{"compound": "gas-phase reaction Al(C2H5)2Cl + HCl → Al(C2H5)Cl2 + C2H6", "method": "ωB97X-D3(BJ)", "Al-Cl distance (new bond in the first product) [Å]": 2.09, "Al-Cl Mayer bond order (new bond in the first product)": 1.21, "Hirshfeld charge on the Al in the first product [e]": 0.55, "H-C distance (new bond in the second product) [Å]": 1.10, "H-C Mayer bond order (new bond in the second product)": 0.98}
{"compound": "product complex of the gas-phase ligand exchange NiCl2 + Al(N(CH3)2)3 → Ni(N(CH3)2)Cl + Al(N(CH3)2)2Cl", "system": "2S+1 = 3", "method": "ωB97X-V", "Al-Cl distance (bond that the reaction forms) [Å]": 2.15, "Al-Cl Mayer bond order (bond that the reaction forms)": 1.12}